Simulation summary

| Compound | System | Method | Remark | Mean qB(Pb) [e] | Mean qB(Hf) [e] | Mean qB(O) [e] |
|---|---|---|---|---|---|---|
| Pb-doped, O-deficient tetragonal HfO2 (P42/nmc) with Pb on 9.38% of cation sites and compensating vacancies on 4.69% of O sites | fully relaxed Hf29Pb3O61 supercell, one special quasi-random structure | r2SCAN+rVV10 | the tetragonal cell is distorted, and is tetragonal only on average | 1.40 | 2.73 | -1.36 |